Formula	Symmetry	Case	Theory	Result
ε-Ag3Sn	Pmmn	(100) surface	r²SCAN	adsorption energy E_ads of H at the r2SCAN level 0.17 eV; adsorption energy E_ads of Cl at the r2SCAN level -0.81 eV; r²SCAN adsorption energy difference ΔE_H* − ΔE_Cl* 0.98 eV
NiPt₈ intermetallic	I4/mmm	(301) surface	r²SCAN	adsorption energy E_ads of H at the r2SCAN level -0.55 eV; adsorption energy E_ads of O at the r2SCAN level 0.96 eV; r²SCAN adsorption energy difference ΔE_H* − ΔE_O* -1.51 eV
BaPd₂Au₃ intermetallic	P6/mmm	-	r²SCAN	adsorption energy E_ads of H at the r2SCAN level -0.58 eV
Tm₅Pt₃ intermetallic	P6₃/mcm	-	r²SCAN	adsorption energy E_ads of H at the r2SCAN level -0.95 eV
L12 Ag₃Au	-	(111) surface, slab: large	r²SCAN	adsorption energy E_ads of H at the r2SCAN level 0.168 eV
SrCu4Si	Cmmm	(010) surface	r²SCAN	adsorption energy E_ads of H at the r2SCAN level -0.23 eV; energy of adsorption of NH₂ (r²SCAN meta-GGA) -0.73 eV; atomic hydrogen adsorption energy minus NH₂ adsorption energy from the r²SCAN meta-GGA 0.50 eV
Ir3Zn	P63/mmc	(0001) surface	r²SCAN	adsorption energy E_ads of H at the r2SCAN level -0.55 eV
Pd₄GaGe (palladium gallium germanide)	Pnma	(114) surface	r²SCAN	adsorption energy E_ads of H at the r2SCAN level -0.59 eV; adsorption energy E_ads of S at the r2SCAN level -1.217 eV; r²SCAN adsorption energy difference ΔE_H* − ΔE_S* 0.63 eV
Ho₂Co₂SnC (holmium cobalt tin carbide)	Immm	(001) surface	r²SCAN	adsorption energy E_ads of H at the r2SCAN level -1.11 eV; energy of adsorption of CO (r²SCAN meta-GGA) -1.98 eV; atomic hydrogen adsorption energy minus CO adsorption energy from the r²SCAN meta-GGA 0.87 eV
MgCuAs (magnesium copper arsenide)	Pnma	(410) surface	r²SCAN	adsorption energy E_ads of H at the r2SCAN level -0.22 eV; adsorption energy E_ads of Cl at the r2SCAN level -1.41 eV; r²SCAN adsorption energy difference ΔE_H* − ΔE_Cl* 1.20 eV
LuTiGe (lutetium titanium germanide)	P4/nmm	(001) surface	r²SCAN	adsorption energy E_ads of H at the r2SCAN level -0.38 eV; adsorption energy E_ads of S at the r2SCAN level -2.66 eV; r²SCAN adsorption energy difference ΔE_H* − ΔE_S* 2.28 eV
BaCu₂Ga intermetallic	R3̄m	(0001) surface	r²SCAN	adsorption energy E_ads of H at the r2SCAN level -0.582 eV
Pd12Cu6Ga	R-3	(0001) surface	r²SCAN	adsorption energy E_ads of H at the r2SCAN level -0.70 eV; adsorption energy E_ads of S at the r2SCAN level -1.721 eV; r²SCAN adsorption energy difference ΔE_H* − ΔE_S* 1.02 eV
PdAsS	P2₁3	(100) surface	r²SCAN	adsorption energy E_ads of H at the r2SCAN level 0.029 eV; energy of adsorption of CO (r²SCAN meta-GGA) -0.34 eV; atomic hydrogen adsorption energy minus CO adsorption energy from the r²SCAN meta-GGA 0.37 eV
NaLa₄Te₅ (sodium lanthanum telluride)	Immm	-	r²SCAN	adsorption energy E_ads of H at the r2SCAN level 0.16 eV; adsorption energy E_ads of Cl at the r2SCAN level -2.23 eV
Pd₆Ag₃Ge (palladium silver germanide)	P2₁/m	-	r²SCAN	adsorption energy E_ads of H at the r2SCAN level -0.58 eV; adsorption energy E_ads of S at the r2SCAN level -1.337 eV; r²SCAN adsorption energy difference ΔE_H* − ΔE_S* 0.76 eV
spinel MgFe₂O₄	-	(100) surface	r²SCAN	adsorption energy E_ads of H at the r2SCAN level -0.67 eV
Sr4LaSe5	I4/mmm	(110) surface, slab: large	r²SCAN	adsorption energy E_ads of H at the r2SCAN level -0.011 eV
SmPd₂Ga₂ intermetallic	I4/mmm	(001) surface	r²SCAN	adsorption energy E_ads of H at the r2SCAN level -0.43 eV; energy of adsorption of CO (r²SCAN meta-GGA) -2.078 eV; atomic hydrogen adsorption energy minus CO adsorption energy from the r²SCAN meta-GGA 1.65 eV
ScZr₄Te₈ (scandium zirconium telluride)	R3̄m	(0001) surface	r²SCAN	adsorption energy E_ads of H at the r2SCAN level -0.24 eV; adsorption energy E_ads of N at the r2SCAN level -0.28 eV; r²SCAN adsorption energy difference ΔE_H* − ΔE_N* 0.041 eV
Nb3Se4	P63/m	(10-10) surface	r²SCAN	adsorption energy E_ads of H at the r2SCAN level -1.00 eV; adsorption energy E_ads of N at the r2SCAN level -1.97 eV; r²SCAN adsorption energy difference ΔE_H* − ΔE_N* 0.967 eV
LaNiGa₂ intermetallic	Cmmm	(131) surface	r²SCAN	adsorption energy E_ads of H at the r2SCAN level -0.67 eV; energy of adsorption of CO (r²SCAN meta-GGA) -1.924 eV; atomic hydrogen adsorption energy minus CO adsorption energy from the r²SCAN meta-GGA 1.26 eV
Ta₂ZnGa₂Al₃ intermetallic	P4̄m2	-	r²SCAN	adsorption energy E_ads of H at the r2SCAN level -0.79 eV
6H-perovskite Ba₃NiRu₂O₉	-	(101̄0) surface	r²SCAN	adsorption energy E_ads of H at the r2SCAN level -0.95 eV; energy of adsorption of CO (r²SCAN meta-GGA) -0.82 eV; atomic hydrogen adsorption energy minus CO adsorption energy from the r²SCAN meta-GGA -0.13 eV
Er₂Rh₂Al intermetallic	Immm	(001) surface	r²SCAN	adsorption energy E_ads of H at the r2SCAN level -0.50 eV; energy of adsorption of CH₃ (r²SCAN meta-GGA) 0.00 eV; atomic hydrogen adsorption energy minus CH₃ adsorption energy from the r²SCAN meta-GGA -0.49 eV
tetragonal Ta₅Si₃	-	-	r²SCAN	adsorption energy E_ads of H at the r2SCAN level -1.25 eV
HfMnNi₆ intermetallic	P6₃/mmc	(0001) surface, slab: large	r²SCAN	adsorption energy E_ads of H at the r2SCAN level -0.81 eV; energy of adsorption of CO (r²SCAN meta-GGA) -2.134 eV; atomic hydrogen adsorption energy minus CO adsorption energy from the r²SCAN meta-GGA 1.32 eV
La4As3	I-43d	(211) surface	r²SCAN	adsorption energy E_ads of H at the r2SCAN level -1.059 eV; energy of adsorption of CO (r²SCAN meta-GGA) -2.78 eV; atomic hydrogen adsorption energy minus CO adsorption energy from the r²SCAN meta-GGA 1.72 eV
Er2Os	Pnma	-	r²SCAN	adsorption energy E_ads of H at the r2SCAN level -0.895 eV
HfFeGe (hafnium iron germanide)	P6̄2m	(112̄1) surface	r²SCAN	adsorption energy E_ads of H at the r2SCAN level -1.112 eV
MnNi₂ intermetallic	I4₁/amd	(116) surface	r²SCAN	adsorption energy E_ads of H at the r2SCAN level -0.68 eV; energy of adsorption of CO (r²SCAN meta-GGA) -1.876 eV; atomic hydrogen adsorption energy minus CO adsorption energy from the r²SCAN meta-GGA 1.20 eV
Cr4Al	I4/mmm	(001) surface, slab: large	r²SCAN	adsorption energy E_ads of H at the r2SCAN level -0.60 eV; energy of adsorption of OH (r²SCAN meta-GGA) -1.347 eV; atomic hydrogen adsorption energy minus OH adsorption energy from the r²SCAN meta-GGA 0.75 eV